DFT results

## Cs2Ni3BC13Te4 (P-6)
DFT-r2SCAN results
D_calc: 4.23 g cm⁻³
decomposition energy (negative if stable): 58 meV atom⁻¹
E_coh: 5.83 eV atom⁻¹
total density of states (TDOS) at EF: 0.20 per eV per atom

## LaMoO5 (P-1)
DFT-r2SCAN results
theoretical Eg^dir: 2.52 eV

## CuZr4Se4S4 (F-43m)
DFT-r2SCAN results
D_calc: 4.92 g cm⁻³
decomposition energy (negative if stable): 12 meV atom⁻¹
E_coh: 5.29 eV atom⁻¹
total density of states (TDOS) at EF: 0.27 per eV per atom

## Zr2Ta4C5 (C2/m)
DFT-r2SCAN results
D_calc: 11.55 g cm⁻³
decomposition energy (negative if stable): 54 meV atom⁻¹
E_coh: 8.18 eV atom⁻¹
total density of states (TDOS) at EF: 0.33 per eV per atom

## YSi3 (Cmcm)
r2SCAN+rVV10 results
ΔHf: -0.37 eV atom⁻¹

## YAg2SnTe4 (R-3m)
DFT-r2SCAN results
theoretical Eg: 0.00 eV

## Y2FeOs3Si4 (P-4m2)
DFT-r2SCAN results
total magnetic moment per atom: 0.00 μ_B/atom

## Al5As3S3 (Pna21)
an optimally tuned hybrid (PBE-based) results
short-range HFX fraction αSR (tuned): 39.2 %
WF spread Ω for the orbital used to tune the hybrid: 1.99 Å²

## MgPH (C2)
DFT-HSE06 results
theoretical Eg^dir: 3.27 eV
D_calc: 1.80 g cm⁻³
decomposition energy (negative if stable): 28 meV atom⁻¹

## Lu2Sc2C3 (I213), (100) surface
r2SCAN+rVV10 results
ionization potential (semilocal DFT): 3.29 eV
E_vac − E_CBM (semilocal DFT): 2.63 eV

## SrZr2N3 (P63mc), (10-11) surface
DFT-r2SCAN results
surface energy: 1.49 J/m^2

## La2BeB7 (Pnma), (011) surface
r2SCAN+rVV10 results
vacuum work function: 3.14 eV

## Cs2RbBi2Ta3O12 (Cm)
r2SCAN+rVV10 results
theoretical Eg: 3.39 eV

## Sc2WC2 (C2/c)
DFT-r2SCAN results
D_calc: 7.07 g cm⁻³
decomposition energy (negative if stable): -37 meV atom⁻¹
E_coh: 6.82 eV atom⁻¹
total density of states (TDOS) at EF: 0.39 per eV per atom

## Ti5CuSb3 (P63/mcm)
DFT-PBEsol results
average volume per atom: 17.0 Å3/atom

## ScW2Mo (P4/nmm)
DFT-PBEsol results
total magnetic moment per atom: 0.00 μ_B/atom

## Ba2CaTeO6 (Fm-3m)
G0W0 with spin-orbit coupling results
theoretical Eg: 5.99 eV

## Y23Al8RhO48 (P1)
DFT-r2SCAN results
bulk modulus K: 140 GPa

## CoCrO4 (P622)
r2SCAN+U+rVV10 results
largest atom-resolved magnetic moment: 2.46 μB
Js: 0.00 T
min(E_non-FM) − EFM: -14 meV per magnetic atom

## Li4MgGe2Se7 (Cc)
DFT-HSE06 results
theoretical Eg^dir: 2.90 eV
theoretical energy gap including spin-orbit interaction: 2.80 eV

## (010) alpha-SrTa2O6 surface
DFT-r2SCAN results
surface energy: 1.06 J/m^2

## Mg14SiTe16 (Cmm2)
DFT-HSE06 results
theoretical Eg: 2.12 eV

## TiVB3 (Cmcm)
DFT-r2SCAN results
average volume per atom: 8.8 Å3/atom

## VFe3B4 (P21/m)
DFT-r2SCAN results
average volume per atom: 8.3 Å3/atom